First-principles data

compound & system & theory & remark & result \\
\hline
unsupported (100) nanosheet comprising 6 cationic layers of orthorhombic Pca21-Hf$_{0.5}$Zr$_{0.5}$O$_{2}$ & pristine surfaces, applied biaxial strain -1.5%, c-axis polarization, Hf and Zr occupying alternate cation planes & one-shot HSE06 on r2SCAN+rVV10 orbitals and geometries & not checked against measurements; the k-mesh can miss a band edge & electron affinity (EA) based on the bulk conduction band edge, on the face with positive polarisation charge 2.80 eV; bulk-referenced electron affinity (negative polarization face) 3.00 eV \\
slab model of the antipolar orthorhombic Pbca HfO$_{2}$ (001) surface (free-standing, 6 cation layers) & indexing cell 10.0 Å × 5.2 Å × 5.0 Å, HF uptake of 2 per 52 Å² per side & one-shot HSE06 on r2SCAN+rVV10 orbitals and geometries & not checked against measurements; sensitive to the arrangement of H; the k-mesh can miss a band edge & EA (bulk band edge, mean of both faces) 2.95 eV \\
vacuum-separated ZrO$_{2}$ (111) slab containing 5 cation layers and constructed from the monoclinic structure (space group P21/c) & surface oxygen replaced by fluorine (2 F per O), 1 O exchanged per side per 49 Å² & r2SCAN+rVV10 & not checked against measurements; the k-mesh can miss a band edge & EA (bulk band edge, mean of both faces) 3.77 eV \\
isolated slab of 4 cation layers cleaved from bulk rutile TiO$_{2}$ (P42/mnm) along the (110) plane & clean slab with optimized in-plane lattice vectors, areas as cleaved & one-shot HSE06 on r2SCAN+rVV10 orbitals and geometries & not checked against measurements; one-shot gaps come out too wide in this compound; the k-mesh can miss a band edge & EA (bulk band edge, mean of both faces) 4.34 eV \\
isolated slab of 5 cation layers cleaved from bulk Fm-3m fluorite CeO$_{2}$ parallel to (100) & unpassivated & r2SCAN+rVV10 & not checked against measurements; the k-mesh can miss a band edge & EA (bulk band edge, mean of both faces) 5.37 eV \\
unsupported (210) nanosheet of 16 cation layers taken from cubic rock-salt MgO (Fm-3m) & 4 adsorbed H$_{2}$O per face in a 2×1 cell (39 Å²) & one-shot HSE06 on r2SCAN+rVV10 orbitals and geometries & not checked against measurements; sensitive to the arrangement of H; the k-mesh can miss a band edge & EA (bulk band edge, mean of both faces) -1.69 eV \\
free-standing (11$\bar{2}$0)-cut membrane of corundum-structured Al$_{2}$O$_{3}$ (R$\bar{3}$c) comprising 6 cationic layers & indexing cell 4.8 Å × 4.8 Å × 13.0 Å, NH$_{3}$ uptake of 1 per 36 Å² per side & one-shot HSE06 on r2SCAN+rVV10 orbitals and geometries & not checked against measurements; sensitive to the arrangement of H; the k-mesh can miss a band edge & EA (bulk band edge, mean of both faces) -0.62 eV \\